- Si3N4 (amorphous, surface NH2: 4.3 nm⁻², surface NH: 4.3 nm⁻²), etch step (*N)2(*NH)Si(NH2) + HF(g) + HF(g) → (*N)(*NH)SiF(NH2) + *NH + HF(g) (HF breaking the Si-N back bond (to *N), with a second HF as the proton's relay), at the Si that starts bonded to N at 1.71, N at 1.71, N at 1.81 and N at 1.85 Å, whose 1.81 Å bond breaks, 1.16 nm² cell: rev-vdW-DF2//r2SCAN+rVV10 (remark: not checked against measurements; its edge-sharing tetrahedra may be unusually reactive; one patch of a glass that a learned potential made; one site of one small amorphous model; the surface is metastable, as it has a lower form) reaction energy ΔEr (free reactants → free products) -0.94 eV, reaction energy from separated reactants to adsorbed products -1.48 eV
- organosilicate glass (SiCOH) with two methyl groups to three Si (modelled as Si27C18O45H54), reaction Si-O + HCl → Si-Cl + H-O of one molecule with one Si-O bond, at one 1.65 Å bond picked for a low transition state, with the attacked Si bonded to 3 O and 1 C, and the leaving O to 2 Si at an angle of 127° to the bond: r2SCAN+rVV10 (remark: this method missed its lab check on reaction energies; the glass is a bond-switching model) ΔrE relative to the infinitely separated molecule and glass, negative if exoergic -0.01 eV
- cyclo[C(CHCH2)CHCHCHCHCH]* + O* → cyclo[C(CHCH)CHCHCHCHCH]* + OH* on Ru(10-15): rev-vdW-DF2 (remark: not checked against measurements) energy change of the surface reaction, each species adsorbed on its own 0.26 eV
- W(110) (clean surface), reaction [C4H10O3P]H* + Hf(OtBu)4 → [C4H10O3P]Hf(OtBu)3* + tBuOH (Hf(OtBu)4 = tetrakis(tert-butoxo)hafnium) at a full inhibitor layer of butylphosphonic acid (bound by BuPO3H2 → PC4H10O3* + ½ H2; 5.4 per nm²), less one molecule per cell,, 1.48 nm² cell: optB88-vdW//r2SCAN+rVV10 (remark: not checked against measurements; a product has no bond to the surface, and might desorb; the reference layer relaxed to a lower form) ΔEr for forming the adsorbed products from the non-interacting reactants -1.02 eV, net reaction energy with reactants and products at infinite separation -0.18 eV
- *CH2CCHC(CH2)O + *O → *CH2C(O)CHCCH + *OH on Mo(110): optB88-vdW//rev-vdW-DF2 (remark: not checked against measurements) energy change of the surface reaction, each species adsorbed on its own 0.36 eV
- hydroxylated monoclinic ZrO2(-111), with 4.5 bridging OH per nm², reaction O-H* + Hf(MeCp)2Me(OMe) → O-Hf(MeCp)2Me* + MeOH (Hf(MeCp)2Me(OMe) = methoxo(methyl)bis(methylcyclopentadienyl)hafnium), 1.33 nm² cell: r2SCAN+rVV10 (remark: not checked against measurements) ΔEr for forming the adsorbed products from the non-interacting reactants -1.78 eV, net reaction energy with reactants and products at infinite separation -0.94 eV, energy of desorption of the volatile product 0.84 eV
- hydroxylated monoclinic HfO2(-111), with 2.3 terminal OH, 2.3 bridging OH and 2.3 H2O per nm², etch step HBr(g) → Br (on 1 Hf) + H (on 1 O) (HBr splitting its H-Br bond, starting over Hf and O), 1.31 nm² cell: r2SCAN+rVV10 (remark: not checked against measurements) reaction energy referenced to the separated reactants -1.64 eV, reaction energy ΔE for the same dissociation step (most stable product found relative to the isolated reactants, possibly bonded differently than in the equation) -1.70 eV
- cyclo[CH(O)CHCH2CH2CHCH]* + O* → cyclo[CH(O)CHCH2CHCHCH]* + OH* on Rh(211): r2SCAN+rVV10//rev-vdW-DF2 (remark: not checked against measurements; the slab's lower magnetic state isn't used) energy change of the surface reaction, each species adsorbed on its own -0.74 eV
- OH-terminated amorphous TiO2 (4.1 OH nm⁻²), reaction O-[C6H11]* + HfCl4 → O-HfCl3* + [C6H11]Cl at a full inhibitor layer of 3-hexyne (bound by hexyne + H* → C6H11*; 2.7 per nm²), less one molecule per cell,, 1.46 nm² cell: r2SCAN+rVV10 (remark: not checked against measurements; one patch of a glass that a learned potential made) ΔEr for forming the adsorbed products from the non-interacting reactants -1.01 eV
- N-transfer step from adsorbed CH3C(CH3)(O)N to the Cu(111) surface, CH3C(CH3)(O)N* → CH3C(CH3)O* + N*: RPBE//rev-vdW-DF2 (remark: not checked against measurements) energy change of the surface reaction, each species adsorbed on its own 0.27 eV
- H-transfer step from adsorbed CH3NCH2 to the Co(0001) surface, CH3NCH2* → CH3NCH* + H*: RPBE//rev-vdW-DF2 (remark: not checked against measurements) energy change of the surface reaction, each species adsorbed on its own -0.37 eV
- amorphous Si28B24N54C8H10 cell representing SiBCN with 8 at.% H, reaction Si-C + NH3 → Si-NH2 + H-C of one molecule with one Si-C bond, mean over 3 typical bonds: PBE0-D3(BJ) on r2SCAN+rVV10 geometries (remark: the same calculation in r2SCAN+rVV10 missed its lab check on reaction energies; the glass is a bond-switching model; this glass's gap and easiest reactions may be those of defects; many such bonds gave no path; at some sites the attacked bond doesn't fully break) ΔrE relative to the infinitely separated molecule and glass, negative if exoergic 2.99 eV
- elementary step Al(CH3)BrCl* → Al(CH3)Cl* + Br* at the Al/Sc-terminated (111) surface of Al3Sc: RPBE//rev-vdW-DF2 (remark: this method puts whole depositions too far uphill) energy change of the surface reaction, each species adsorbed on its own -0.21 eV
- *SiCl3N(C(CH3)(NCH3))(CH3) dissociation to *Me-amd + *SiCl3 on the Ni termination of δ-Ni2Si(100) (unit cell with b < a < c), Me-amd: N,N'-dimethylacetamidinate: r2SCAN+rVV10//rev-vdW-DF2 (remark: not checked against measurements; a lower, chelated state may have been missed) energy change of the surface reaction, each species adsorbed on its own -1.13 eV
- decomposition of surface-bound CH3OH to surface-bound CH3 and OH on aluminum-terminated RuAl(100): RPBE//rev-vdW-DF2 (remark: not checked against measurements) energy change of the surface reaction, each species adsorbed on its own -1.71 eV
- the reaction Ir(CH2CHCH2)3* + H* → Ir(CH2CHCH2)2* + CH3CHCH2* on Ir(111): rev-vdW-DF2 (remark: this method puts whole depositions too far uphill) energy change of the surface reaction, each species adsorbed on its own -2.79 eV